DFT results

When As on Si's site next to interstitial F in alpha-quartz SiO2 in P3221 (charge +1, spin 1/2, about C1 symmetry, nucleus: Si with 4 O at 1.60 to 1.65 Å, 2.57 Å from the atom with the most spin) is calculated with HSE06 hybrid DFT (remark: the isotropic part lacks core polarization), the ²⁹Si principal hyperfine coupling constant (smallest in magnitude) is 12.3 MHz, the median-magnitude eigenvalue of A(²⁹Si) is 14.4 MHz and the silicon-29 hyperfine interaction along the principal axis of strongest coupling is 14.8 MHz.

We ran HSE06 hybrid DFT on a complex of a substitutional Sn impurity and the H interstitial (Sn_Si–H_i) in diamond cubic elemental silicon (charge 0, spin 1/2, about C3v symmetry, nucleus: Si with 4 Si at 2.34 to 2.37 Å and 1 H at 2.49 Å, 5.85 Å from the atom with the most spin, mean of 3 alike) (remark: this charge is never the stable one; sensitive to the k-mesh; the isotropic part lacks core polarization) and found that its ²⁹Si principal hyperfine coupling constant (smallest in magnitude) is 1.77 MHz, its median-magnitude eigenvalue of A(²⁹Si) is 2.15 MHz and its silicon-29 hyperfine interaction along the principal axis of strongest coupling is -6.96 MHz.

We ran HSE06 hybrid DFT on a complex of a Si-on-N antisite defect and the H interstitial (Si_N–H_i) in beta-trisilicon tetranitride (charge +1, spin 1/2, on the N site with 3 Si at a mean 1.74 Å, about Cs symmetry, nucleus: Si with 3 N at 1.72 to 1.75 Å and 1 Si at 2.19 Å, 2.19 Å from the atom with the most spin, mean of 2 alike) (remark: this charge is never the stable one; the isotropic part lacks core polarization) and found that its ²⁹Si principal hyperfine coupling constant (smallest in magnitude) is -19.5 MHz, its median-magnitude eigenvalue of A(²⁹Si) is -20.1 MHz and its silicon-29 hyperfine interaction along the principal axis of strongest coupling is -32.9 MHz.

When Cl on C's site next to interstitial H in 4H-SiC in P63mc (4H polytype, charge -1, spin 1/2, on the hexagonal site of C, about C1 symmetry, nucleus: Si with 4 C at 1.88 to 1.89 Å, 2.65 Å from the atom with the most spin) is calculated with HSE06 hybrid DFT (remark: the isotropic part lacks core polarization), the ²⁹Si principal hyperfine coupling constant (smallest in magnitude) is -30.4 MHz, the median-magnitude eigenvalue of A(²⁹Si) is -30.5 MHz and the silicon-29 hyperfine interaction along the principal axis of strongest coupling is -34.0 MHz.

We ran HSE06 hybrid DFT on a complex of a N atom occupying an O lattice site and the H interstitial (N_O–H_i) in hafnon (hafnium(IV) silicate) (charge -1, spin 1/2, about C1 symmetry, nucleus: Si with 4 O at 1.61 to 1.63 Å, 3.68 Å from the atom with the most spin) (remark: this charge is never the stable one; the isotropic part lacks core polarization) and found that its ²⁹Si principal hyperfine coupling constant (smallest in magnitude) is -0.10 MHz, its median-magnitude eigenvalue of A(²⁹Si) is -0.77 MHz and its silicon-29 hyperfine interaction along the principal axis of strongest coupling is -3.82 MHz.

When interstitial H in Si2N2O in Cmc21 (charge 0, spin 1/2, about Cs symmetry, nucleus: Si with 1 O at 1.62 Å and 3 N at 1.72 to 1.73 Å, 2.87 Å from the atom with the most spin, mean of 2 alike) is calculated with HSE06 hybrid DFT (remark: this charge is never the stable one; the isotropic part lacks core polarization), the ²⁹Si principal hyperfine coupling constant (smallest in magnitude) is -0.76 MHz, the median-magnitude eigenvalue of A(²⁹Si) is -0.80 MHz and the silicon-29 hyperfine interaction along the principal axis of strongest coupling is -2.37 MHz.